{"compound": "w-AlN:In with In at 25% of cation sites, filling adjacent (0001) cation layers successively", "system": "unstrained single-domain Al36In12N48 supercell", "method": "r2SCAN+rVV10", "remark": "not checked against measurements", "second-order elastic constant C11 [GPa]": 331, "second-order elastic constant C12 [GPa]": 122, "second-order elastic constant C13 [GPa]": 104, "second-order elastic constant C33 [GPa]": 374, "second-order elastic constant C44 [GPa]": 83}
{"compound": "polar orthorhombic Hf0.5Zr0.5O2 (space group 29) with cation-site Mn at 3.12% and compensating O vacancies on 1.56% of the O sublattice", "system": "fully relaxed, one Zr16Hf15MnO63 special quasirandom structure (SQS), single-domain, x_1 along the long axis and x_3 along P, with P referenced to fluorite", "method": "DFT-PBEsol", "remark": "not checked against measurements", "second-order elastic constant C11 [GPa]": 361, "second-order elastic constant C22 [GPa]": 370, "second-order elastic constant C33 [GPa]": 369, "second-order elastic constant C23 [GPa]": 125, "second-order elastic constant C13 [GPa]": 113, "second-order elastic constant C12 [GPa]": 142}
{"compound": "wurtzite GaN with Lu on 16.7% of the cation sites", "system": "(0001) film at -3% biaxial strain, one quasi-random Ga40Lu8N48 cell, single domain", "method": "DFT (r2SCAN)", "remark": "not checked against measurements", "second-order elastic constant C11 [GPa]": 335, "second-order elastic constant C12 [GPa]": 163, "second-order elastic constant C13 [GPa]": 124, "second-order elastic constant C33 [GPa]": 356, "second-order elastic constant C44 [GPa]": 69}
{"compound": "wurtzite Zn0.67Mg0.33O with Li on 4.17% of the cation sites and compensating vacancies on 2.08% of the O sites", "system": "stress-free, one quasi-random Zn30Mg16Li2O47 cell, single domain", "method": "DFT (r2SCAN)", "remark": "not checked against measurements", "second-order elastic constant C11 [GPa]": 191, "second-order elastic constant C12 [GPa]": 110, "second-order elastic constant C13 [GPa]": 97, "second-order elastic constant C33 [GPa]": 176, "second-order elastic constant C44 [GPa]": 42}